First-principles data

## germanium(II) telluride (R3m), polar rhombohedral structure, in tension along [10-1-1], other stresses relaxed
r2SCAN results
ε_trans along [-12-10] at ε_axial = +7.5%: -0.4 %
ε_trans along [-12-10] at ε_axial = +8.8%: -0.5 %
ε_trans along [-12-10] at ε_axial = +10%: -0.6 %
ε_trans along [-12-10] at ε_axial = +12.5%: -1.0 %

## CoSi (P213), B20 structure, in tension along [111], other stresses relaxed
r2SCAN results
ε_trans along [2-1-1] at ε_axial = +1%: -0.3 %
ε_trans along [2-1-1] at ε_axial = +2.5%: -0.6 %
ε_trans along [2-1-1] at ε_axial = +5%: -1.3 %
ε_trans along [2-1-1] at ε_axial = +7.5%: -1.8 %
ε_trans along [2-1-1] at ε_axial = +10%: -2.4 %
ε_trans along [2-1-1] at ε_axial = +12.5%: -3.0 %

## titanium(III) nitride (Fm-3m), in tension along [221], other stresses relaxed
r2SCAN results
remark: past the first instability in r2SCAN
ε_trans along [1-10] at ε_axial = +12.5%: -2.7 %

## strontium difluoride (Fm-3m), fluorite-type structure, in tension along [100], other stresses relaxed
r2SCAN results
remark: past the first instability in r2SCAN
ε_trans (⊥ load, ⊥ [010]) at ε_axial = +47.5%: -1.7 %
ε_trans (⊥ load, ⊥ [010]) at ε_axial = +50%: -1.1 %
ε_trans (⊥ load, ⊥ [010]) at ε_axial = +52.5%: -0.5 %
ε_trans (⊥ load, ⊥ [010]) at ε_axial = +55%: 0.2 %
ε_trans (⊥ load, ⊥ [010]) at ε_axial = +57.5%: 0.9 %
ε_trans (⊥ load, ⊥ [010]) at ε_axial = +60%: 1.7 %

## elemental ruthenium (P63/mmc), ordered substitutional alloy with Al occupying 1/16 of the Ru sites, neutral Ru15Al cell of symmetry P-6m2, in tension along [0001], other stresses relaxed
r2SCAN results
remark: run without spin, though a magnetic state lies lower at the highest stress
ε_trans (⊥ load, ⊥ [2-1-10]) at ε_axial = +1%: -0.2 %
ε_trans (⊥ load, ⊥ [2-1-10]) at ε_axial = +2.5%: -0.6 %
ε_trans (⊥ load, ⊥ [2-1-10]) at ε_axial = +5%: -1.1 %
ε_trans (⊥ load, ⊥ [2-1-10]) at ε_axial = +7.5%: -1.5 %
ε_trans (⊥ load, ⊥ [2-1-10]) at ε_axial = +10%: -2.0 %
ε_trans (⊥ load, ⊥ [2-1-10]) at ε_axial = +12.5%: -2.4 %

## aluminium nitride (P63mc), ordered substitutional alloy with B occupying 1/8 of the Al sites, wurtzite structure, neutral Al7BN8 cell of symmetry P3m1, in tension along [0001], other stresses relaxed
r2SCAN results
remark: the structure may change to another form before the highest stress
ε_trans along [2-1-10] at ε_axial = +19.1%: -1.8 %
ε_trans along [2-1-10] at ε_axial = +20.3%: -1.7 %
ε_trans along [2-1-10] at ε_axial = +21.6%: -1.6 %

## iron monoaluminide (Pm-3m), in tension along [111], other stresses relaxed
r2SCAN results
remark: a lower, probably false magnetic state was set aside; run without spin, though a magnetic state lies lower at the highest stress
ε_trans (⊥ load, ⊥ [1-10]) at ε_axial = +15%: -2.8 %

## silicon(IV) oxide (P41212), α-cristobalite structure, in tension along [110], other stresses relaxed
r2SCAN results
remark: the structure may change to another form before the highest stress; past the first instability in r2SCAN
ε_trans (⊥ load, ⊥ [001]) at ε_axial = +52.5%: -7.3 %
ε_trans (⊥ load, ⊥ [001]) at ε_axial = +53.8%: -8.2 %

## hafnium diboride (P6/mmm), AlB2-type structure, in tension along [0001], other stresses relaxed
r2SCAN results
ε_trans (⊥ load, ⊥ [2-1-10]) at ε_axial = +1%: -0.2 %
ε_trans (⊥ load, ⊥ [2-1-10]) at ε_axial = +2.5%: -0.4 %
ε_trans (⊥ load, ⊥ [2-1-10]) at ε_axial = +5%: -0.8 %
ε_trans (⊥ load, ⊥ [2-1-10]) at ε_axial = +7.5%: -1.1 %
ε_trans (⊥ load, ⊥ [2-1-10]) at ε_axial = +10%: -1.5 %
ε_trans (⊥ load, ⊥ [2-1-10]) at ε_axial = +12.5%: -1.7 %

## HfN (Fm-3m), in tension along [111], other stresses relaxed
r2SCAN results
remark: past the first instability in r2SCAN
ε_trans (⊥ load, ⊥ [1-10]) at ε_axial = +50%: -4.6 %

## boron monoarsenide (F-43m), in compression along [110], other stresses relaxed
r2SCAN results
transverse strain ε⊥ orthogonal to [001] and the load under an applied compressive strain of 22%: 10.1 %

## cobalt monoaluminide (Pm-3m), under a constant hydrostatic pressure of 4 GPa, in tension along [100], other stresses relaxed, stress and strain counted from the hydrostatic state
r2SCAN results
remark: run without spin, though a magnetic state lies lower at the highest stress; past the first instability in r2SCAN
ε_trans (⊥ load, ⊥ [010]) at ε_axial = +42.5%: -10.0 %
ε_trans (⊥ load, ⊥ [010]) at ε_axial = +45%: -10.3 %
ε_trans (⊥ load, ⊥ [010]) at ε_axial = +47.5%: -10.5 %
ε_trans (⊥ load, ⊥ [010]) at ε_axial = +50%: -10.8 %
ε_trans (⊥ load, ⊥ [010]) at ε_axial = +52.5%: -11.0 %
ε_trans (⊥ load, ⊥ [010]) at ε_axial = +55%: -11.2 %

## hafnium(IV) sulfide (P-3m1), 1T polytype, in tension along [0001], other stresses relaxed
r2SCAN+rVV10 results
ε_trans along [2-1-10] at ε_axial = +12.5%: -0.1 %
ε_trans along [2-1-10] at ε_axial = +15%: -0.1 %

## pentatitanium trisilicide (P63/mcm), Mn5Si3-type structure, in tension along [0001], other stresses relaxed
r2SCAN results
remark: run without spin, though a magnetic state lies lower at the highest stress; past the first instability in r2SCAN
ε_trans (⊥ load, ⊥ [2-1-10]) at ε_axial = +10%: -1.2 %
ε_trans (⊥ load, ⊥ [2-1-10]) at ε_axial = +12.5%: -1.4 %
ε_trans (⊥ load, ⊥ [2-1-10]) at ε_axial = +15%: -1.7 %
ε_trans (⊥ load, ⊥ [2-1-10]) at ε_axial = +17.5%: -2.1 %
ε_trans (⊥ load, ⊥ [2-1-10]) at ε_axial = +20%: -2.4 %
ε_trans (⊥ load, ⊥ [2-1-10]) at ε_axial = +22.5%: -2.9 %

## trigermanium tetranitride (P63/m), β-Si3N4-type structure, in tension along [10-10], other stresses relaxed
r2SCAN results
ε_trans along [0001] at ε_axial = +1%: -0.1 %
ε_trans along [0001] at ε_axial = +2.5%: -0.3 %
ε_trans along [0001] at ε_axial = +5%: -0.5 %
ε_trans along [0001] at ε_axial = +7.5%: -0.7 %
ε_trans along [0001] at ε_axial = +10%: -0.8 %
ε_trans along [0001] at ε_axial = +12.5%: -1.0 %

## antimony tritelluride (R-3m), tetradymite structure, in tension along [2-1-10], other stresses relaxed
r2SCAN+rVV10 results
remark: past the first instability in r2SCAN+rVV10
ε_trans along [01-10] at ε_axial = +27.5%: -7.6 %